N-terminated rock-salt TaN(111) / Al-terminated θ-CuAl2(110) junction, sequence from the lowest layer up, 7:3 near-coincidence of surface cells, strains within 1.6%, 17° rotation between one crystal's close-packed rows and the next's / RPBE (remark: the same calculation in r2SCAN missed its lab check; an idealized interface; a layer is distorted or partly rebuilt; counted to the lower form of the bare face) / work of adhesion (W_adh) between the lower TaN slab and the upper CuAl2 slab 0.61 J/m^2